Calculated properties

Compound	Space group	Case	Theory	Remark	Result
Cd2SSe	P-4m2	+3% biaxial strain in the (001) plane	DFT (PBEsol)	-	lowest optical phonon at the zone centre (negative if imaginary) 46.72 cm⁻¹
rhombohedral Mn2Ni4InGa	#166	-	MACE-MPA-0 (machine-learned potential)	-	volume 13.2 Å³/atom
Ge4SSe2Te	Pm	-	rev-vdW-DF2	-	hole mass (harmonic mean over directions) 0.569 m_e
orthorhombic CdZnSnO4	#74	-	MACE-MPA-0 (machine-learned potential)	-	bulk modulus 125 GPa
monoclinic ZnSnO3	#12	-	DFT (PBEsol)	-	lattice constant a 12.85 Å; lattice constant b 3.235 Å; lattice constant c 6.060 Å; density 6.309 g/cm³; mean distance to the nearest neighbour 1.957 Å; β of the conventional cell 104.0 °
Sr2ZrTiO6	P4mm	-	MACE-MPA-0+D3(BJ) (machine-learned potential)	-	volume 13.4 Å³/atom
Zr2TaNb2N5	Imm2	+3% uniaxial strain along [100], other dimensions held	DFT (PBE)	doubtful	energy relative to the unstrained cell 13.66 meV/atom
Ca2CoAg	P4/mmm	-	revPBE	-	energy of formation 0.12 eV/atom
trigonal TiPb2S6	#164	-1.5% biaxial strain in the (0001) plane	PBE+D3(BJ)	-	energy relative to the unstrained cell 3.908 meV/atom; mean in-plane stress, positive in tension -1.924 GPa
tetragonal FeTe	P4/nmm	-	DFT (LDA)	-	lowest optical phonon at the zone centre (negative if imaginary) 92.19 cm⁻¹
tetragonal RuCuAl	#107	-	DFT (PBE)	-	volume 13.3 Å³/atom
tetragonal La2TiFeO6	#123	-	MACE-MPA-0 (machine-learned potential)	without LO-TO splitting	top optical phonon 604 cm-1
SnSiPAs	R3m	-	DFT (LDA)	doubtful	density of states within about 0.2 eV of the Fermi level 0.282 states/eV per atom
Bi2Te3	-	2D form, +2% biaxial strain in its plane	SevenNet-l3i5 (machine-learned potential)	-	lowest optical phonon at the zone centre (negative if imaginary) 28.81 cm⁻¹
MnP-type CrP	-	-	DFT (LDA)	-	density of states within about 0.2 eV of the Fermi level 0.886 states/eV per atom
BaTaO3	Pm-3m	-2% biaxial strain in the (001) plane	DFT (PBEsol)	-	density of states within about 0.2 eV of the Fermi level 0.220 states/eV per atom; energy relative to the unstrained cell 16.06 meV/atom; mean in-plane stress, positive in tension -9.630 GPa